Simulation summary

Yb3GdCu8 (P-4m2)
functional: PBEsol
remark: doubtful: the reference from which the result counts may be unsound
energy relative to the composition-weighted average of YbCu$_{2}$ and GdCu$_{2}$ in their Fd-3m forms: -3.065 meV per atom